Computed values

Formula  Case  Method  Remark  Result
selenium–lead neutral-atom pair in isolation  most stable electronic state found within the spin-unrestricted approach  scalar-relativistic r²SCAN  spin-contaminated, so the true ground state's may differ  net number of unpaired electrons at 0.5 Å 0.00
aluminum–germanium neutral-atom pair in isolation  most stable electronic state found within the spin-unrestricted approach  scalar-relativistic Hartree-Fock  unlike r2SCAN's  net number of unpaired electrons at 1.8 Å 3
scandium–lutetium neutral-atom pair in isolation  most stable electronic state found within the spin-unrestricted approach  scalar-relativistic CCSD(T)  unlike r2SCAN's  net number of unpaired electrons at 1.6 Å 0.00; net number of unpaired electrons at 1.8 Å 0.00; net number of unpaired electrons at 2 Å 0.00
lithium–tantalum neutral-atom pair in isolation  most stable electronic state found within the spin-unrestricted approach  scalar-relativistic r²SCAN  -  net number of unpaired electrons at 0.125 Å 4; net number of unpaired electrons at 0.15 Å 4; net number of unpaired electrons at 0.2 Å 4; net number of unpaired electrons at 0.25 Å 4; net number of unpaired electrons at 0.3 Å 4; net number of unpaired electrons at 0.35 Å 4
aluminum–tantalum neutral-atom pair in isolation  most stable electronic state found within the spin-unrestricted approach  scalar-relativistic PBE0  unlike r2SCAN's  net number of unpaired electrons at 1.8 Å 0.00; net number of unpaired electrons at 2.4 Å 4
an isolated pair of neutral C and I atoms  lowest electronic state found, spin-unrestricted  scalar-relativistic r²SCAN  -  net number of unpaired electrons at 1.1 Å 1; net number of unpaired electrons at 1.2 Å 1; net number of unpaired electrons at 1.3 Å 1; net number of unpaired electrons at 1.4 Å 1; net number of unpaired electrons at 1.5 Å 1; net number of unpaired electrons at 1.6 Å 1
beryllium–gallium neutral-atom pair in isolation  most stable electronic state found within the spin-unrestricted approach  scalar-relativistic PBE0  unlike r2SCAN's  net number of unpaired electrons at 1.8 Å 1
beryllium–hafnium neutral-atom pair in isolation  most stable electronic state found within the spin-unrestricted approach  scalar-relativistic r²SCAN  -  net number of unpaired electrons at 1 Å 0.00; net number of unpaired electrons at 1.1 Å 0.00; net number of unpaired electrons at 1.2 Å 0.00; net number of unpaired electrons at 1.3 Å 0.00; net number of unpaired electrons at 1.4 Å 0.00; net number of unpaired electrons at 1.5 Å 0.00
an isolated pair of neutral Sc and Cs atoms  lowest electronic state found, spin-unrestricted  scalar-relativistic LDA  unlike r2SCAN's  net number of unpaired electrons at 0.35 Å 4; net number of unpaired electrons at 1 Å 2; net number of unpaired electrons at 1.4 Å 2
an isolated pair of neutral Zn and Sb atoms  lowest electronic state found, spin-unrestricted  scalar-relativistic PBE0  unlike r2SCAN's  net number of unpaired electrons at 0.35 Å 3
carbon–tantalum neutral-atom pair in isolation  most stable electronic state found within the spin-unrestricted approach  scalar-relativistic r²SCAN  -  net number of unpaired electrons at 0.2 Å 1; net number of unpaired electrons at 0.25 Å 1; net number of unpaired electrons at 0.3 Å 1; net number of unpaired electrons at 0.35 Å 1; net number of unpaired electrons at 0.4 Å 1; net number of unpaired electrons at 0.45 Å 1
carbon–gold neutral-atom pair in isolation  most stable electronic state found within the spin-unrestricted approach  scalar-relativistic Hartree-Fock  unlike r2SCAN's  net number of unpaired electrons at 1.6 Å 3
an isolated pair of neutral Sc and Tc atoms  lowest electronic state found, spin-unrestricted  scalar-relativistic LDA  unlike r2SCAN's  net number of unpaired electrons at 0.4 Å 2; net number of unpaired electrons at 1.6 Å 0.00
an isolated pair of neutral Cu and I atoms  lowest electronic state found, spin-unrestricted  scalar-relativistic Hartree-Fock  unlike r2SCAN's  net number of unpaired electrons at 0.3 Å 2; net number of unpaired electrons at 0.4 Å 2; net number of unpaired electrons at 0.45 Å 0.00; net number of unpaired electrons at 0.7 Å 2
an isolated pair of neutral Ni and Cd atoms  lowest electronic state found, spin-unrestricted  scalar-relativistic PBE0  unlike r2SCAN's  net number of unpaired electrons at 0.3 Å 2; net number of unpaired electrons at 1.8 Å 2
argon–platinum neutral-atom pair in isolation  most stable electronic state found within the spin-unrestricted approach  scalar-relativistic Hartree-Fock  unlike r2SCAN's  net number of unpaired electrons at 2.2 Å 2
an isolated pair of neutral F and Os atoms  lowest electronic state found, spin-unrestricted  scalar-relativistic r²SCAN  -  net number of unpaired electrons at 1.1 Å 1; net number of unpaired electrons at 1.2 Å 1; net number of unpaired electrons at 1.3 Å 1; net number of unpaired electrons at 1.4 Å 3; net number of unpaired electrons at 1.5 Å 3; net number of unpaired electrons at 1.6 Å 3
argon–lanthanum neutral-atom pair in isolation  most stable electronic state found within the spin-unrestricted approach  scalar-relativistic Hartree-Fock  unlike r2SCAN's  net number of unpaired electrons at 0.3 Å 3; net number of unpaired electrons at 0.35 Å 3; net number of unpaired electrons at 0.9 Å 3; net number of unpaired electrons at 1 Å 5; net number of unpaired electrons at 2.4 Å 3; net number of unpaired electrons at 2.6 Å 3
germanium–thallium neutral-atom pair in isolation  most stable electronic state found within the spin-unrestricted approach  scalar-relativistic r²SCAN  -  net number of unpaired electrons at 0.4 Å 1; net number of unpaired electrons at 0.45 Å 1; net number of unpaired electrons at 0.5 Å 1; net number of unpaired electrons at 0.6 Å 1; net number of unpaired electrons at 0.7 Å 1; net number of unpaired electrons at 0.8 Å 1
germanium–osmium neutral-atom pair in isolation  most stable electronic state found within the spin-unrestricted approach  scalar-relativistic Hartree-Fock  unlike r2SCAN's  net number of unpaired electrons at 1.2 Å 2; net number of unpaired electrons at 1.3 Å 2
an isolated pair of neutral La and W atoms  lowest electronic state found, spin-unrestricted  scalar-relativistic PBE0  unlike r2SCAN's  net number of unpaired electrons at 1.8 Å 3; net number of unpaired electrons at 2 Å 3
sodium–iodine neutral-atom pair in isolation  most stable electronic state found within the spin-unrestricted approach  scalar-relativistic Hartree-Fock  unlike r2SCAN's  net number of unpaired electrons at 0.2 Å 2; net number of unpaired electrons at 0.6 Å 2
lanthanum–platinum neutral-atom pair in isolation  most stable electronic state found within the spin-unrestricted approach  scalar-relativistic PBE0  unlike r2SCAN's  net number of unpaired electrons at 0.7 Å 3
an isolated pair of neutral H and F atoms  lowest electronic state found, spin-unrestricted  scalar-relativistic r²SCAN  -  net number of unpaired electrons at 0.25 Å 0.00; net number of unpaired electrons at 0.3 Å 0.00; net number of unpaired electrons at 0.35 Å 0.00; net number of unpaired electrons at 0.4 Å 0.00; net number of unpaired electrons at 0.45 Å 0.00; net number of unpaired electrons at 0.5 Å 0.00